Calculated properties

1. trigonal ordered Hg₀.₅Mg₀.₅S (P3m1): MACE-MPA-0 (machine-learned potential) minimum optical phonon frequency ω_min at the Γ point (imaginary modes negative) 48.85 1/cm
2. tetragonal ordered Mg₀.₅Cd₀.₅S (P4/mmm): DFT (PBE) minimum optical phonon frequency ω_min at the Γ point (imaginary modes negative) 77.79 1/cm
3. orthorhombic KTaO₃ (Amm2): DFT (PBE) minimum optical phonon frequency ω_min at the Γ point (imaginary modes negative) 22.17 1/cm, ⟨ε∞⟩ 5.373, long-wavelength index of refraction (isotropic average) 2.318 [lab value: KTaO3 (Pm-3m): electronic permittivity = 4.592; KTaO3 (cubic perovskite, Pm-3m): refractive index = 2.24 (single crystal, paraelectric phase)]
4. trigonal ordered Ga₀.₅Al₀.₅N (P3m1), biaxially strained by +3% in the (0001) plane, cell otherwise fixed: DFT (PBEsol) minimum optical phonon frequency ω_min at the Γ point (imaginary modes negative) 187.0 1/cm
5. cubic Ag₃PO₄: MACE-MPA-0 (machine-learned potential) minimum optical phonon frequency ω_min at the Γ point (imaginary modes negative) -37.15 1/cm
6. Cu2GaScO4 (P-3m1), on the lattice of Cu2GaAlO4: DFT (PBEsol) minimum optical phonon frequency ω_min at the Γ point (imaginary modes negative) 21.37 1/cm, ⟨ε∞⟩ 6.544, long-wavelength index of refraction (isotropic average) 2.558
7. rhombohedral Mg₃InGaO₆ (R3m): MACE-MPA-0 (machine-learned potential) minimum optical phonon frequency ω_min at the Γ point (imaginary modes negative) 58.56 1/cm
8. cubic VCoSi (F4̄3m), (001) plane strained biaxially by +2%: DFT (PBEsol) minimum optical phonon frequency ω_min at the Γ point (imaginary modes negative) 284.7 1/cm
9. L12 Ag₃In, at 20 gigapascals: CHGNet 0.3.0 (machine-learned potential) minimum optical phonon frequency ω_min at the Γ point (imaginary modes negative) 117.2 1/cm
10. Ta2CrN3 (P-6): PET-OMat-S (machine-learned potential) minimum optical phonon frequency ω_min at the Γ point (imaginary modes negative) 138.4 1/cm
11. tetragonal ordered Hg₀.₈Zn₀.₂Se₀.₂Te₀.₈ (I4̄): DFT (PBEsol) minimum optical phonon frequency ω_min at the Γ point (imaginary modes negative) 32.37 1/cm
12. trigonal ordered Ga₀.₅Al₀.₅P₀.₅Sb₀.₅ (P3m1): DFT (PBEsol) minimum optical phonon frequency ω_min at the Γ point (imaginary modes negative) 50.41 1/cm